Computed values

rev-vdW-DF2 gives Ta2P [Pnnm] (remark: not checked against measurements) a ΔGf(200 °C) in the harmonic approximation, relative to solid Ta and black P of -0.717 eV/atom, a ΔGf(300 °C) in the harmonic approximation, relative to solid Ta and black P of -0.711 eV/atom and a ΔGf(400 °C) in the harmonic approximation, relative to solid Ta and black P of -0.704 eV/atom.
r2SCAN+rVV10//rev-vdW-DF2 gives the tantalum oxide Ta3O8 [No. 51] (remark: not checked against measurements; open d shells are described poorly without a U) a Gibbs free energy of formation at 200 °C from solid Ta and O2 gas at 1 bar (harmonic approximation) of -2.570 eV/atom, a Gibbs free energy of formation at 300 °C from solid Ta and O2 gas at 1 bar (harmonic approximation) of -2.506 eV/atom and a Gibbs free energy of formation at 400 °C from solid Ta and O2 gas at 1 bar (harmonic approximation) of -2.444 eV/atom.
r2SCAN+rVV10//rev-vdW-DF2 predicts that the ruthenium silicide Ru5Si3 [No. 55] (remark: not checked against measurements) has a harmonic ΔG of formation at 200 °C of -0.477 eV/atom, a harmonic ΔG of formation at 300 °C of -0.480 eV/atom and a harmonic ΔG of formation at 400 °C of -0.482 eV/atom.
optB88-vdW//rev-vdW-DF2 predicts that the niobium oxide Nb4O5 [No. 137] (remark: not checked against measurements; open d shells are described poorly without a U) has a Gibbs free energy of formation at 200 °C from solid Nb and O2 gas at 1 bar (harmonic approximation) of -2.130 eV/atom, a Gibbs free energy of formation at 300 °C from solid Nb and O2 gas at 1 bar (harmonic approximation) of -2.074 eV/atom and a Gibbs free energy of formation at 400 °C from solid Nb and O2 gas at 1 bar (harmonic approximation) of -2.019 eV/atom.
RPBE//rev-vdW-DF2 predicts that the molybdenum boride MoB [No. 141] (remark: not checked against measurements) has a harmonic ΔG of formation at 200 °C of -0.519 eV/atom, a harmonic ΔG of formation at 300 °C of -0.520 eV/atom and a harmonic ΔG of formation at 400 °C of -0.520 eV/atom.
RPBE//rev-vdW-DF2 predicts that the Mo-Al compound MoAl3 [No. 12] (remark: not checked against measurements) has a harmonic ΔG of formation at 200 °C of -0.276 eV/atom, a harmonic ΔG of formation at 300 °C of -0.270 eV/atom and a harmonic ΔG of formation at 400 °C of -0.264 eV/atom.
r2SCAN+rVV10//rev-vdW-DF2 gives TaI4 [P-1] (remark: not checked against measurements) a Gibbs free energy of formation at 200 °C from solid Ta and I2 gas at 1 bar (harmonic approximation) of -0.524 eV/atom, a Gibbs free energy of formation at 300 °C from solid Ta and I2 gas at 1 bar (harmonic approximation) of -0.462 eV/atom and a Gibbs free energy of formation at 400 °C from solid Ta and I2 gas at 1 bar (harmonic approximation) of -0.401 eV/atom.
r2SCAN+rVV10//rev-vdW-DF2 predicts that β-TiCl3 [P63/mcm] (remark: not checked against measurements; has imaginary modes; open d shells are described poorly without a U) has a Gibbs free energy of formation at 200 °C from solid Ti and Cl2 gas at 1 bar (harmonic approximation) of -1.690 eV/atom, a Gibbs free energy of formation at 300 °C from solid Ti and Cl2 gas at 1 bar (harmonic approximation) of -1.633 eV/atom and a Gibbs free energy of formation at 400 °C from solid Ti and Cl2 gas at 1 bar (harmonic approximation) of -1.576 eV/atom.
r2SCAN+rVV10//rev-vdW-DF2 gives rutile CoF2 (remark: not checked against measurements; open d shells are described poorly without a U) a Gibbs free energy of formation at 200 °C from solid Co and F2 gas at 1 bar (harmonic approximation) of -2.040 eV/atom, a Gibbs free energy of formation at 300 °C from solid Co and F2 gas at 1 bar (harmonic approximation) of -1.989 eV/atom and a Gibbs free energy of formation at 400 °C from solid Co and F2 gas at 1 bar (harmonic approximation) of -1.938 eV/atom.
r2SCAN+rVV10//rev-vdW-DF2 gives tetragonal Nb4N3 (remark: not checked against measurements) a Gibbs free energy of formation at 200 °C from solid Nb and N2 gas at 1 bar (harmonic approximation) of -1.003 eV/atom, a Gibbs free energy of formation at 300 °C from solid Nb and N2 gas at 1 bar (harmonic approximation) of -0.961 eV/atom and a Gibbs free energy of formation at 400 °C from solid Nb and N2 gas at 1 bar (harmonic approximation) of -0.921 eV/atom.
optB88-vdW//rev-vdW-DF2 gives the nickel boride Ni2B [No. 140] (remark: not checked against measurements) a harmonic ΔG of formation at 200 °C of -0.258 eV/atom, a harmonic ΔG of formation at 300 °C of -0.261 eV/atom and a harmonic ΔG of formation at 400 °C of -0.264 eV/atom.
rev-vdW-DF2 gives delta-MoN [P63mc] (remark: not checked against measurements) a Gibbs free energy of formation at 200 °C from solid Mo and N2 gas at 1 bar (harmonic approximation) of -0.357 eV/atom, a Gibbs free energy of formation at 300 °C from solid Mo and N2 gas at 1 bar (harmonic approximation) of -0.312 eV/atom and a Gibbs free energy of formation at 400 °C from solid Mo and N2 gas at 1 bar (harmonic approximation) of -0.268 eV/atom.
optB88-vdW//rev-vdW-DF2 predicts that the ruthenium oxide RuO2 [No. 136] (remark: not checked against measurements; open d shells are described poorly without a U) has a Gibbs free energy of formation at 200 °C from solid Ru and O2 gas at 1 bar (harmonic approximation) of -0.944 eV/atom, a Gibbs free energy of formation at 300 °C from solid Ru and O2 gas at 1 bar (harmonic approximation) of -0.881 eV/atom and a Gibbs free energy of formation at 400 °C from solid Ru and O2 gas at 1 bar (harmonic approximation) of -0.818 eV/atom.
r2SCAN+rVV10//rev-vdW-DF2 predicts that C15 HfZn2 [Fd-3m] (remark: not checked against measurements) has a harmonic ΔG of formation at 200 °C of -0.280 eV/atom, a harmonic ΔG of formation at 300 °C of -0.276 eV/atom and a harmonic ΔG of formation at 400 °C of -0.271 eV/atom.
RPBE//rev-vdW-DF2 gives the Cu-Al compound Cu2Al3 [No. 164] (remark: not checked against measurements) a harmonic ΔG of formation at 200 °C of -0.151 eV/atom, a harmonic ΔG of formation at 300 °C of -0.150 eV/atom and a harmonic ΔG of formation at 400 °C of -0.149 eV/atom.
r2SCAN+rVV10//rev-vdW-DF2 predicts that the palladium fluoride PdF2 [No. 61] (remark: not checked against measurements; counts from a falsely ferromagnetic state of an element; open d shells are described poorly without a U) has a Gibbs free energy of formation at 200 °C from solid Pd and F2 gas at 1 bar (harmonic approximation) of -1.180 eV/atom, a Gibbs free energy of formation at 300 °C from solid Pd and F2 gas at 1 bar (harmonic approximation) of -1.128 eV/atom and a Gibbs free energy of formation at 400 °C from solid Pd and F2 gas at 1 bar (harmonic approximation) of -1.077 eV/atom.
RPBE//rev-vdW-DF2 predicts that MoOCl3 [P21/c] (remark: not checked against measurements; has imaginary modes; open d shells are described poorly without a U) has a harmonic free energy of formation at 200 °C from solid Mo and O2 gas at 1 bar and Cl2 gas at 1 bar of -0.797 eV/atom, a harmonic free energy of formation at 300 °C from solid Mo and O2 gas at 1 bar and Cl2 gas at 1 bar of -0.736 eV/atom and a harmonic free energy of formation at 400 °C from solid Mo and O2 gas at 1 bar and Cl2 gas at 1 bar of -0.677 eV/atom.
RPBE//rev-vdW-DF2 predicts that the scandium phosphide Sc3P [No. 62] (remark: not checked against measurements) has a ΔGf(200 °C) in the harmonic approximation, relative to solid Sc and black P of -0.793 eV/atom, a ΔGf(300 °C) in the harmonic approximation, relative to solid Sc and black P of -0.790 eV/atom and a ΔGf(400 °C) in the harmonic approximation, relative to solid Sc and black P of -0.788 eV/atom.
RPBE//rev-vdW-DF2 gives the rhodium oxide RhO2 [No. 136] (remark: not checked against measurements; open d shells are described poorly without a U) a Gibbs free energy of formation at 200 °C from solid Rh and O2 gas at 1 bar (harmonic approximation) of -0.282 eV/atom, a Gibbs free energy of formation at 300 °C from solid Rh and O2 gas at 1 bar (harmonic approximation) of -0.217 eV/atom and a Gibbs free energy of formation at 400 °C from solid Rh and O2 gas at 1 bar (harmonic approximation) of -0.153 eV/atom.
rev-vdW-DF2 gives the niobium chloride NbCl5 [No. 12] (remark: not checked against measurements; has imaginary modes) a Gibbs free energy of formation at 200 °C from solid Nb and Cl2 gas at 1 bar (harmonic approximation) of -1.119 eV/atom, a Gibbs free energy of formation at 300 °C from solid Nb and Cl2 gas at 1 bar (harmonic approximation) of -1.056 eV/atom and a Gibbs free energy of formation at 400 °C from solid Nb and Cl2 gas at 1 bar (harmonic approximation) of -0.995 eV/atom.
optB88-vdW//rev-vdW-DF2 gives the hafnium chloride HfCl3 [No. 193] (remark: not checked against measurements; has imaginary modes; open d shells are described poorly without a U) a Gibbs free energy of formation at 200 °C from solid Hf and Cl2 gas at 1 bar (harmonic approximation) of -1.630 eV/atom, a Gibbs free energy of formation at 300 °C from solid Hf and Cl2 gas at 1 bar (harmonic approximation) of -1.573 eV/atom and a Gibbs free energy of formation at 400 °C from solid Hf and Cl2 gas at 1 bar (harmonic approximation) of -1.516 eV/atom.
RPBE//rev-vdW-DF2 predicts that cubic ScB12 (remark: not checked against measurements) has a harmonic ΔG of formation at 200 °C of -0.220 eV/atom, a harmonic ΔG of formation at 300 °C of -0.222 eV/atom and a harmonic ΔG of formation at 400 °C of -0.225 eV/atom.
rev-vdW-DF2 predicts that gamma-brass Zn8Cu5 (remark: not checked against measurements) has a harmonic ΔG of formation at 200 °C of -0.098 eV/atom, a harmonic ΔG of formation at 300 °C of -0.096 eV/atom and a harmonic ΔG of formation at 400 °C of -0.095 eV/atom.
r2SCAN+rVV10//rev-vdW-DF2 predicts that m-Nb12O29 (remark: not checked against measurements; has imaginary modes; open d shells are described poorly without a U) has a Gibbs free energy of formation at 200 °C from solid Nb and O2 gas at 1 bar (harmonic approximation) of -2.583 eV/atom, a Gibbs free energy of formation at 300 °C from solid Nb and O2 gas at 1 bar (harmonic approximation) of -2.519 eV/atom and a Gibbs free energy of formation at 400 °C from solid Nb and O2 gas at 1 bar (harmonic approximation) of -2.455 eV/atom.